- Cd3SSeTe in P3m1, (11-20) surface, 4.3 Å film: DFT-PBEsol electron affinity 3.67 eV
- tetragonal Al (aluminum) in I4/mmm, substitutional Si impurity, 1 out of 36: SevenNet-0 (machine-learned potential) substitution energy 0.29 eV